Simulation summary

Cs2Mg(SO4)2·6H2O (space group P21/c) was studied in HSE06 hybrid DFT, where its calculated band-gap energy equals 6.94 eV.
Within r2SCAN meta-GGA, SrVTeO6 (space group P-31c) is found to have a largest sphere-integrated spin magnetic moment of 0.77 μ_B.
Within r2SCAN meta-GGA, orthorhombic Rh2Ir3Pt2 (space group Cmmm) is found to have an imaginary part of the interband dielectric function at 0.5 eV of 233, an imaginary part of the interband dielectric function at 0.75 eV of 134, an imaginary part of the interband dielectric function at 1 eV of 92, an imaginary part of the interband dielectric function at 1.25 eV of 72, an imaginary part of the interband dielectric function at 1.5 eV of 54 and an imaginary part of the interband dielectric function at 2 eV of 34.
monoclinic Ce2HCl3 (space group C2/m) was studied in r2SCAN+U, where its electron band mass equals 8.70 mₑ.
K2Li2PuO4 (space group C2/m) was studied in r2SCAN+U, where its electric field gradient (EFG) Vzz at potassium nuclei equals 1.42 ×10²¹ V/m², its potassium electric field gradient (EFG) asymmetry parameter equals 0.77, its magnitude of the K quadrupole coupling constant equals 2.07 MHz, its position of the highest-frequency peak in the potassium NQR spectrum equals 1.13 MHz, its electric field gradient (EFG) Vzz at lithium nuclei equals 0.093 ×10²¹ V/m² and its lithium electric field gradient (EFG) asymmetry parameter equals 0.05.
Within r2SCAN meta-GGA, monoclinic Rb3Ba2RuO6 (space group C2/m) is found to have an energy above hull (E_hull) of 20 meV per atom, an atomisation energy per atom of 4.34 eV atom⁻¹ and a volumetric mass density of 5.41 g/cm³.
monoclinic Ni2InSeS2 (space group Cc) was studied in r2SCAN meta-GGA, where its total magnetic moment per atom equals 0.00 μB/atom.
Within r2SCAN+U, Sr2FeO3 (space group Immm) is found to have a calculated band-gap energy of 1.69 eV.